Computed values

We ran DFT-r2SCAN on LaNaSr2Te4 (Cmmm) and found that its formation energy per atom is -1.82 eV per atom.
We ran DFT-r2SCAN on Al2BeO6Ti (P-1) and found that its mass density is 3.89 g/cc, its decomposition energy (negative if stable) is 26 meV/atom and its crystal binding energy relative to isolated atoms is 6.51 eV per atom.
We ran DFT-r2SCAN on Al2LaLuO6 (Pmn2_1) and found that its net spin moment is 0.00 Bohr magnetons per atom.
When manganese(II) fluoride (P-31m) (transition: Curie) is calculated with r2SCAN+U fit to orders, the Curie–Weiss temperature ΘCW from exchange parameters fitted to magnetic orderings is -80 K, the magnon bandwidth from energy mapping is 12 meV and the magnon stiffness by total-energy mapping analysis is 62 meV Å². In the lab, MnF2 (phase not stated) shows a Curie-Weiss temperature of -82 K (body-centred tetragonal magnetic ion lattice).